{"formula": "RbInI2", "sg": "R-3m, No. 166", "xc": "r²SCAN+rVV10", "absolute value of the nuclear quadrupole coupling constant of indium [MHz]": 8.37, "highest NQR transition frequency for In [MHz]": 1.40, "electric field gradient V_zz at I [×10²¹ V/m²]": 0.34, "EFG asymmetry parameter η at the I site": 0.00, "absolute value of the nuclear quadrupole coupling constant of iodine [MHz]": 5.66, "highest NQR transition frequency for I [MHz]": 1.70}
{"formula": "MgRuSn4", "sg": "I4/mcm, No. 140", "xc": "r2SCAN", "11 component of the elastic stiffness tensor in Voigt notation [GPa]": 174, "12 component of the elastic stiffness tensor in Voigt notation [GPa]": 38.7, "13 component of the elastic stiffness tensor in Voigt notation [GPa]": 42.5, "33 component of the elastic stiffness tensor in Voigt notation [GPa]": 167, "44 component of the elastic stiffness tensor in Voigt notation [GPa]": 48.5, "66 component of the elastic stiffness tensor in Voigt notation [GPa]": 59.1}
{"formula": "Mg2ZrS4", "sg": "Cmcm", "xc": "r2SCAN", "average Bader volume per Mg atom [Å3]": 5.5, "average Bader volume per Zr atom [Å3]": 13.1, "average Bader volume per S atom [Å3]": 26.9}
{"formula": "BaB2C2", "sg": "P4/mbm, No. 127", "xc": "r2SCAN", "DOS at E_F [per eV per atom]": 0.043}